compound; space group; case; theory; remark; result; expt.
Mg₂Cd₄Se₅S; P1; on the lattice of Mg2Hg4Se5S; vdW-DF; -; average electron effective mass 0.13 m₀; -
Ir2NbGe2; I4/mmm; -; HSE06 hybrid DFT; -; formation enthalpy -0.21 eV atom⁻¹; -
NaNi₂Ga; P6₃/mmc; -; HSE06 hybrid DFT; -; formation enthalpy -0.03 eV atom⁻¹; -
La2CdO4; Cmce; -; DFT (PBEsol); -; V/N 15.8 Å³/atom; -
CdBAsO₅; P3₁21; -; r2SCAN meta-GGA; -; formation enthalpy -1.76 eV atom⁻¹; -
downeyite (SeO₂); -; -; PBE0; -; "onset energy of strong light absorption (abs. coeff. 10/μm) 6.170 eV; reflectance at 589 nm 10.32 %; index of refraction n for 589 nm light 1.947; Im(ñ) at 589 nm 0.000; index of refraction n for 193 nm light 2.907; Im(ñ) at 193 nm 0.425"; refractive index 1.76 (at 589 nm)
Ni₃Cu₅; P4mm; -; EAM (force field); -; V/N 11.6 Å³/atom; -
Co4Pd5PtNi2; P1; P1 order with 35% unlike pairs; DFT (PBEsol); -; "DOS near E_F (about ±0.4 eV) 1.181 states/eV per atom; degree of spin polarisation around E_F -63.32 %; max. atomic spin moment m_s 1.943 μ_B; E − E(P1 order, 40% unlike pairs) -0.191 meV/atom"; -
Sn2S3Se; P-1; -1.2% biaxial strain in the (001) plane; r²SCAN+D3(BJ); -; "distance from Se to its farthest first-shell neighbor 2.690 Å; strain component in the direction normal to (001) 0.581 %"; -
CuInSnTe₄; I-4; -; r2SCAN meta-GGA; -; formation enthalpy -0.29 eV atom⁻¹; -
Sn₂Si₄C₅Ge; Pmm2; at 15 GPa; HSE06 hybrid DFT; -; V/N 12.3 Å³/atom; -
PbSnO3; I4/mcm; +1.5% biaxial strain in the (001) plane; HSE06 hybrid DFT; -; strain component in the direction normal to (001) -1.182 %; -
Sr₂AlTaO₆; P4/mmm; P4/mmm order with 33% unlike pairs; DFT (PBEsol); -; "median optical transition energy E_med 8.428 eV; relative energy E_rel (reference: Fm-3m ordering) 55.15 meV/atom"; -
PdAgF₄; C2/m; -; r2SCAN meta-GGA; -; Debye temperature from elastic constants 208.4 K; -
ordered LaCuAl₀.₅Ga₂.₅; Amm2; +1.2% uniaxial strain along [001]; HSE06 hybrid DFT; -; calculated bandgap energy 0.00 eV; -
PbSn₂S₃; P-3m1; -; r2SCAN meta-GGA; -; "a-axis length 4.148 Å; lattice constant c 10.16 Å; density ρ 5.929 g/cm^3; mean nearest-neighbour distance 2.921 Å; distance from sulfur to the closest atom in its first coordination shell 2.909 Å; distance from S to its farthest first-shell neighbor 2.978 Å"; -
TlGaSSe; P3m1; +0.75% uniaxial strain along [1-100]; B1WC; -; calculated direct band gap 0.947 eV; -
CaFePdGe₂; I-4m2; -; HSE06 hybrid DFT; not the ground state; "DOS near E_F (about ±0.2 eV) 0.316 states/eV per atom; degree of spin polarisation around E_F 10.28 %; max. atomic spin moment m_s 3.271 μ_B"; -
RaMgAsH; P3m1; -; HSE06 hybrid DFT; -; average electron effective mass 0.30 m₀; -
U3O8; Cmmm; +2.25% biaxial strain in the (010) plane; HISS; -; max. atomic spin moment m_s 0.858 μ_B; -
PbHg₂ZnSe₄; Pm; -; SevenNet-l3i5 (machine-learned potential); -; formation enthalpy -0.36 eV atom⁻¹; -
antifluorite Mg₂C; -; -; SCAN+rVV10; -; calculated bandgap energy 1.02 eV; -
TaCrIr₆; P4/mmm; -; DFT-LDA; without LO-TO splitting; highest Γ-point phonon frequency 219 cm^-1; -
RhNiCu₃Al₅; P4mm; -; HSEsol; -; V/N 12.6 Å³/atom; -